Calculated properties

tetragonal AlInP₂(001) [zincblende (100)]/cubic BaS(100) was studied in r2SCAN+rVV10, where its work per unit area to separate the interface into two free surfaces equals 0.66 J/m2, its minimum distance across the interface d_min equals 2.54 Å and its interface dipole potential equals 1.39 eV.
Within r2SCAN+rVV10 with HSE06 band edges, Fe(110) bonded to Y₂SiO₅(1̄11) (X2 oxyorthosilicate structure) is found to have an n-type Schottky barrier height of 2.72 eV.
Within r2SCAN+rVV10, hexagonal Nb₂GaC(101̄0)/cubic CdTe(110) (remark: this method failed a lab check: work of separation) is found to have a work per unit area to separate the interface into two free surfaces of 0.83 J/m2.
Within r2SCAN+rVV10 with HSE06 band edges, a SiO₂(001) [P4₁2₁2]/cubic SrSe(100) heterostructure is found to have a hole barrier from SiO₂ into SrSe of -3.47 eV and an electron barrier from SrSe into SiO₂ of 1.14 eV.
Zr2Rh on 6H-SiC(0001) was studied in r2SCAN with HSE06 band edges (remark: this method failed its lab check), where its n-type Schottky barrier height equals 1.13 eV and its p-type Schottky barrier height equals 1.78 eV.
Within r2SCAN+rVV10 with HSE06 band edges, Cr(110) on LiAlO2(100) (γ-LiAlO2 structure) is found to have an n-type Schottky barrier height of 2.33 eV.
Ta₂Co in contact with GaAs(100) was studied in r2SCAN, where its energy per unit interface area equals 0.87 J/m2.
Ag(111) on PbO(001) (litharge structure) was studied in r2SCAN+rVV10 (remark: this method failed a lab check: a work of adhesion's change between two substrates), where its reversible work per unit area to separate the interface into two free surfaces equals 0.58 J/m2, its adhesion energy W_ad (capped at twice the metal's surface energy) equals 0.58 J/m2 and its θ_c equals 122 degrees.